DFT results

Crystal  Symmetry  System  Theory  Remark  Result
TaW3S8  Cm  -  LDA  doubtful  DOS within ~0.4 eV of E_F 0.222 states/eV per atom
ThVB4  Cmmm  -  r²SCAN  -  DOS within ~0.4 eV of E_F 0.248 states/eV per atom; Voigt–Reuss–Hill shear modulus 186.2 GPa; Hill-averaged Young's modulus 433.8 GPa; ν (Hill average) 0.165; speed of sound (longitudinal, polycrystalline) 7.502 km s⁻¹; aggregate shear-wave velocity V_S 4.753 km s⁻¹
W3MoS2Te6  Pm  +2% biaxial strain in the (001) plane  PBEsol  -  DOS within ~0.4 eV of E_F 0.340 states/eV per atom
MgFeGa4O8  F-43m  P = 9 GPa  LDA  doubtful  DOS within ~0.4 eV of E_F 0.212 states/eV per atom; spin polarization around the Fermi energy -98.53 %